Simulation summary

## Ge2 Sb1 V1 (R3m, No. 160), +3.6% equibiaxial strain in (0001), other strain components zero
DFT-PBEsol results
density of states within about 0.2 eV of the Fermi level: 0.849 states/eV per atom
mean Fermi velocity: 2.387 10⁵ m/s
energy relative to the unstrained cell: 21.40 meV/atom
mean in-plane stress, positive in tension: 4.489 GPa